Computed values

RPBE//r2SCAN+rVV10 predicts that a neutral Ge atom on Ga's site in GaAs(001)-β2(2×4), clean (slab model with a 2.55 nm² lateral cell) (remark: r2SCAN+rVV10 missed its lab check) has a segregation energy from the sixth atomic layer to the second atomic layer (a threefold site), negative if favourable of -0.48 eV.